DFT-HSE06 run on Ge-doped wurtzite ZnO with Ge on 2.08% of cation sites and charge-compensating vacancies on 2.08% of cation sites, unstressed, disorder represented by a single Zn46GeO48 quasirandom cell (remark: the same calculation in r2SCAN+rVV10 missed its lab check) finished: high-frequency relative permittivity ε∞ perpendicular to c = 3.68, extraordinary component of the high-frequency dielectric tensor, E ∥ c = 3.74
DFT-HSE06 run on calcium-doped wurtzite Zn0.67Mg0.33O (16.7% of cation sites), unstressed, disorder represented by a single Zn24Mg16Ca8O48 quasirandom cell (remark: the same calculation in r2SCAN+rVV10 missed its lab check) finished: high-frequency relative permittivity ε∞ perpendicular to c = 3.23, extraordinary component of the high-frequency dielectric tensor, E ∥ c = 3.28
DFT-PBEsol run on Si-doped wurtzite Zn0.67Mg0.33O with Si on 2.08% of cation sites and charge-compensating vacancies on 2.08% of cation sites, unstressed, disorder represented by a single Zn30Mg16SiO48 quasirandom cell (remark: the same calculation in r2SCAN+rVV10 missed its lab check) finished: high-frequency relative permittivity ε∞ perpendicular to c = 4.04, extraordinary component of the high-frequency dielectric tensor, E ∥ c = 4.13